First-principles data

Within DFT (r2SCAN), monoclinic GaLa$_3$Si in P2$_1$/m is found to have a computed electronic band gap of 0.00 eV. Cs2Pb2S3 in P21/c was studied in hybrid DFT (HSE06), where its computed electronic band gap equals 1.65 eV. Within GW (G0W0 from r2SCAN), quartz-type GeO$_2$ is found to have a computed electronic band gap of 6.70 eV. As measured, GeO2 (P3121) has a band gap of 6.6 eV (hexagonal, quartz type). Within hybrid DFT (HSE06), rhombohedral Sr$_6$ScCrB$_6$O$_{18}$ in R$\bar{3}$ is found to have a computed electronic band gap of 5.42 eV. Within r2SCAN+U, YFeO3 in P63/mmc is found to have a computed electronic band gap of 2.04 eV. When YFeO3 (Pnma) is measured, the band gap is 2.6 eV. orthorhombic IrTlNa$_2$F$_8$ in Cmmm was studied in hybrid DFT (HSE06), where its computed electronic band gap equals 1.63 eV. Within r2SCAN+rVV10, Sr4PbCl10 in I4/m is found to have a computed electronic band gap of 5.06 eV. Within hybrid DFT (HSE06), monoclinic PuThNa$_2$Se$_4$ in P2/m is found to have a computed electronic band gap of 0.00 eV.